Simulation summary

Q: What does TPSS give for MnLi2F5 (space group #15) (remark: not the ground state)?
A: The net spin moment is 0.50 Bohr magnetons per atom.

Q: What does SCAN give for ordered Zr0.5Ti0.5N (space group #187) (under biaxial strain of -0.75% in the (0001) plane)?
A: The atomic volume is 10.7 Å^3/atom.